Crystal  Method  Work of separation [J/m²]  Shortest distance across [Å]  Interface dipole [eV]
F-43m CuBr(110) on I-42d CuInSe2(110)  r2SCAN+rVV10  0.663  2.32  0.00440